Calculated properties

GeSbTe3 (R-3) was studied in HSE06, where its computed min. direct gap equals 0.54 eV and its computed band gap including spin-orbit coupling equals 0.34 eV.
Within HSE06, Na14Cd3Sb4O20 (P1) is found to have a computed min. direct gap of 3.54 eV.
Within HSE06, Na2Th8(CN2)5N8 (R-3m) is found to have a computed min. direct gap of 3.14 eV.
hexagonal Ge2Sb2Te5 (P-3m1) was studied in HSE06, where its computed min. direct gap equals 0.60 eV. Experimentally, it has an optical gap of 0.5 eV (hexagonal).
Within HSE06, MgSb2Te4 (Fd-3m) is found to have a computed min. direct gap of 1.69 eV and a computed band gap including spin-orbit coupling of 1.04 eV.
La3BeAlO7 (lanthanum beryllium aluminum oxide) (P6_3) was studied in HSE06, where its computed min. direct gap equals 6.10 eV.
Cs2Na2SnSi11As10P2 (Pm) was studied in HSE06, where its computed min. direct gap equals 1.98 eV.
Li6TeS2 (Immm) was studied in HSE06, where its computed min. direct gap equals 3.23 eV, its computed band gap including spin-orbit coupling equals 3.18 eV, its D_calc equals 2.45 g/cm^3 and its E_compound − E_competing phases equals 36 meV per atom.
Within HSE06, Be2MnN2 (beryllium manganese nitride) (P-3m1) is found to have a computed min. direct gap of 3.41 eV.
Within HSE06, BaPtTeO6 (P312) is found to have a computed min. direct gap of 4.04 eV, a computed band gap including spin-orbit coupling of 3.85 eV, a D_calc of 6.68 g/cm^3 and an E_compound − E_competing phases of -66 meV per atom.
Within HSE06, Li4Zn3S5 (lithium zinc sulfide) (I-4m2) is found to have a computed min. direct gap of 3.44 eV.
Cs3Ga2AlTe6 (cesium gallium aluminum telluride) (C2/c) was studied in HSE06, where its computed min. direct gap equals 2.52 eV.
calcium phosphide (R-3c) was studied in HSE06, where its computed min. direct gap equals 2.19 eV.
Within HSE06, β-germanium nitride is found to have a computed min. direct gap of 3.74 eV, a computed band gap including spin-orbit coupling of 3.74 eV, a D_calc of 5.29 g/cm^3 and an E_compound − E_competing phases of -87 meV per atom. In the lab, Ge3N4 (phase not stated) shows a density of 5.2 g/cm³.
Ca2Gd3Si3O13 (P6_3/m) was studied in HSE06, where its computed min. direct gap equals 1.45 eV.
LiScHf5Zr14O39 (P1) was studied in HSE06, where its computed min. direct gap equals 2.23 eV.